DFT results

Task: estimate the HISS + one-dimensional multiphonon theory with HSE06 coupling result for interstitial F in α-quartz SiO2 (P3221) (net spin 0 μB at charge +1 and 1 μB at charge 0, in a metastable form at charge 0) (remark: the same atoms are lower as another defect; a lower electronic state was found; such values missed their lab check badly, and real capture can be far faster).
Answer: direct multiphonon capture cross-section at 300 K (hole capture at charge 0) 7.1e-19 cm²

Q: What does HSE06 ΔSCF on r2SCAN+rVV10 geometries give for a C atom (bonded to 3 H and C) of intact adsorbed Pt(MeCp)Me3 on bare monoclinic HfO2(-111) (coverage 0.76 per nm²) (remark: not checked against measurements)?
A: The core-level C 1s binding-energy shift (relative to C bonded to 3 H and C in gaseous Pt(MeCp)Me3) is -0.46 eV.

Q: What does DD-r2SCAN give for the silicon-hydrogen pair (Si$_{\mathrm{C}}$–H$_{\mathrm{i}}$) in 4H-carborundum (P6$_{3}$mc) (hexagonal C site, spin moment 0 μB in charge state +1 and 1 μB in charge state 0, metastable in charge state +1) (remark: one charge is never the lowest (negative U))?
A: The mass-weighted displacement ΔQ between the charge states (+1/0) is 1.73 amu^½ Å and the largest displacement of an atom between the charge states (+1/0) is 1.24 Å.

Q: What does r2SCAN with semicore states give for an In atom (bonded to 6 O at 2.14 to 2.41 Å) in amorphous indium gallium zinc oxide with an atomic ratio of In:Ga:Zn = 2:1:2 (quenched sample no. 6, free of defects) (remark: such values missed their lab check, which had only other elements; a learned potential made the glass)?
A: The quadrupole coupling C_Q of ¹¹⁵In is -161 MHz.

Task: estimate the ωB97X-D3(BJ) result for the vapor-phase conversion of Co(CH$_{2}$CHCH$_{2}$)(CO)$_{3}$ to Co(CH$_{3}$CH(CH$_{3}$)O)(CO)$_{3}$ by protonolysis with CH$_{3}$CH(CH$_{3}$)OH (byproduct CH$_{3}$CHCH$_{2}$).
Answer: activation entropy at 298 K and 1 bar (from separated reactants, triplet path) -140.5 J/(mol K) and zero-point contribution to the activation enthalpy (from separated reactants, triplet path) -21.1 kJ/mol

Q: What does r2SCAN+rVV10//rev-vdW-DF2 give for the reaction Rh(CH2CHCHCH2)(Cp)* → Rh(CH2CHCCH2)(Cp)* + H* on Rh(111) precovered with 12.7 H per nm² (1.57 nm² cell) (remark: the same calculation in rev-vdW-DF2 missed its lab check on clean surfaces' barriers; an adsorbate's ring lies on the surface, and has nearly left its metal; an adsorbed state may be short-lived; the barrier may be too high, as the path starts above the reactants' lowest state; the slab's lower magnetic state isn't used)?
A: The activation barrier from the adsorbed reactant is 1.65 eV.

Q: What does RPBE on r2SCAN+rVV10 geometries give for the CoAl(110)/w-Ga$_{0.67}$Sc$_{0.33}$N(0001)/CoAl(110) heterostructure under short-circuit boundary conditions (abrupt-interface single-domain slab with 8 cation planes, minority cations forming ordered zigzag chains, film lattice imposed in plane on CsCl-type CoAl) (remark: not checked against measurements; the electrode is strained by up to 6.6%)?
A: The out-of-plane electric field in the film (negative if it opposes the polarization) is 3.9 MV/cm.

Task: estimate the HISS result for N on O's site next to a vacancy of Zn in wurtzite ZnO (P63mc) (net spin 1 μB at charge +2 and 2 μB at charge +1) (remark: one charge is never the lowest (negative U); the same atoms are lower as another defect; it has rearranged away from the named sites; one vibration describes it poorly; such values missed their lab check).
Answer: effective phonon energy (charge +2, along the +2/+1 configuration coordinate) 65 meV and effective phonon energy (charge +1, along the +2/+1 configuration coordinate) 26 meV

Task: estimate the PBEsol + defect scattering theory result for the oxygen-vacancy pair (O$_{\mathrm{i}}$–V$_{\mathrm{Al}}$) in cubic zirconium trialuminide (Pm$\bar{3}$m) (remark: not checked against measurements; probably only metastable against splitting into two defects).
Answer: residual resistivity in the dilute limit 14.7 μΩ cm per at.%

Q: What does r2SCAN+rVV10 on r2SCAN geometries give for the recoil ejection of TiCl2 from the surface of TiN(100) with each replaced N exchanged for 3 Cl, 2.8 per nm², starting from the bare surface (TiCl$_{2}$ kicked as a unit along the outward surface normal, shared ligands included, bound by 3 Ti-N and 5 Cl-Ti bonds, Ti 2.69 Å below the topmost atom, 0.71 nm² supercell, T = 0 K) (remark: not checked against measurements)?
A: The frozen-atom removal energy (to take neutral TiCl2 far away with every atom frozen) is 9.80 eV.

Q: What does r2SCAN ΔSCF give for the magnesium-silicon pair (Mg$_{\mathrm{Si}}$–Si$_{\mathrm{N}}$) in beta-trisilicon tetranitride (P6$_{3}$/m) (charge -1, on the N site with 3 Si at 1.73 Å, atom: N with 2 Si at 1.63 to 1.64 Å and 1 Mg at 1.94 Å, 1.9 Å from the defect) (remark: such values missed their lab check)?
A: The core-level N 1s binding-energy shift (relative to the same site in the perfect crystal) is -2.39 eV, the core-level N 1s binding-energy shift (relative to the mean over N's sites in the perfect crystal) is -2.29 eV, the initial-state part of the N 1s shift (relative to the same site in the perfect crystal) is -2.22 eV and the final-state (screening) part of the N 1s shift (relative to the same site in the perfect crystal) is -0.17 eV.

Task: estimate the DFT-r2SCAN result for an O atom (bonded to 2 In and 1 Ga; 3.49 Å from the defect) at an O vacancy holding one H (charge -1; as H on metal; the missing O was bonded to 2 In and 1 Ga; nearest metals Ga at 1.9 Å, In at 2.2 Å, In at 2.3 Å, In at 3.0 Å and In at 3.6 Å) in a-In-Ga-O (cation ratio In:Ga = 2:1) (remark: not checked against measurements; a learned potential made the glass; it may ionize in a larger cell; metals trap two of the electrons, and in HSE06 such forms are almost never as stable as charge +1; includes a lasting rearrangement of the glass; without the cell's charged background, about 0.2 eV higher per unit of positive charge; with the core hole its sign may differ).
Answer: initial-state O 1s binding-energy shift (relative to its element's mean in the defect-free film) -0.03 eV and initial-state O 1s binding-energy shift (relative to the same atom without the defect) 0.07 eV

Task: estimate the rev-vdW-DF2 result for a 4-atom Re cluster on hydroxylated α-Al2O3(0001), with 15.3 bridging OH per nm² (lowest form found, unreacted with the surface) (remark: the same calculation in r2SCAN+rVV10 missed its lab check).
Answer: binding energy per atom against isolated adatoms (positive if bound) 3.47 eV, energy per atom relative to the bulk metal 4.01 eV, binding energy per atom against free atoms (positive if bound) 4.07 eV and energy to split into adsorbed clusters of 2 and 2 atoms 5.20 eV

Task: estimate the HISS result for As on Ge's site next to a vacancy of Ge in diamond-cubic Ge (Fd-3m) (net spin 0 μB at charge -1 and 1 μB at charge -2) (remark: the spin is unsure; such values missed their lab check).
Answer: vertical emission energy if radiative (electron capture at charge -1) 0.40 eV, vertical photoionization energy (electron release from charge -2) 0.61 eV, vertical emission energy if radiative (hole capture at charge -2) 0.46 eV and vertical photoionization energy (hole release from charge -1) 0.66 eV

Task: estimate the r2SCAN+rVV10//rev-vdW-DF2 result for RuCl2(CO)3* + AlCl2* → RuCl(CO)3* + AlCl3* on RuAl(110) (Al/Ru termination) (remark: the same calculation in rev-vdW-DF2 missed its lab check; the saddle has no imaginary mode on a rigid slab; the slab's lower magnetic state isn't used).
Answer: activation barrier from the separately adsorbed reactants 0.44 eV

Task: estimate the DFT-r2SCAN result for an O atom (bonded to 2 Ga and 1 Zn; 2.76 Å from the defect) at an O vacancy holding one H (charge -1; as H on metal; the missing O was bonded to 2 Ga and 1 Zn; nearest metals Ga at 1.5 Å, Ga at 1.5 Å, Zn at 2.0 Å, Zn at 3.8 Å and In at 3.8 Å) in InGaZnO$_{4}$ in the amorphous phase (remark: such values missed their lab check; a learned potential made the glass; metals trap two of the electrons, and in HSE06 such forms are almost never as stable as charge +1).
Answer: quadrupole coupling C_Q of ¹⁷O 5.41 MHz and field-gradient asymmetry η 0.60